1. AcLi3Sb2 (P-3m1): MS0 electron effective mass m* 0.24 mₑ
2. SnPbS2 (Amm2), +2% biaxial strain in the (001) plane: TASK (remark: doubtful: the k-points may have missed a band edge, or a crossing of bands) electron effective mass m* 0.24 mₑ
3. calcium zirconium oxide (R-3c): r2SCAN electron effective mass m* 0.73 mₑ
4. CdZnSn2Te4 (P3m1), +2% biaxial strain in the (0001) plane, other dimensions held: rev-vdW-DF2 (remark: doubtful: the gap is so narrow that the bands may be inverted) electron effective mass m* 0.31 mₑ
5. CdHgS2 (Pna21), +1.5% biaxial strain in the (001) plane, other dimensions held: r2SCAN electron effective mass m* 0.08 mₑ
6. PtNiO4 (P-3m1), -1% uniaxial strain along [0001]: optB88-vdW (remark: doubtful: the gap is so narrow that the bands may be inverted) electron effective mass m* 1.23 mₑ
7. C4H5ClN2O4 (P21/c), at 3 GPa: rVV10 (remark: doubtful: the result may have an error that comes from the set-up or the analysis) electron effective mass m* 3.39 mₑ
8. IrTe6Br3 (R-3c): rev-vdW-DF2 electron effective mass m* 0.30 mₑ